According to r2SCAN, FeYGeSi (Cmcm) has a net magnetic moment μ of 0.0 μB per atom.

According to r2SCAN, TiCoNi₂ intermetallic (Cmcm) has a net magnetic moment μ of 0.2 μB per atom.

At the r2SCAN level, HfTi2NbGe (I4/mmm) shows a net magnetic moment μ of 0.3 μB per atom.

At the PBEsol level, the iridium oxide IrO₂ (P4₂/mnm) shows a net magnetic moment μ of 0.0 μB per atom.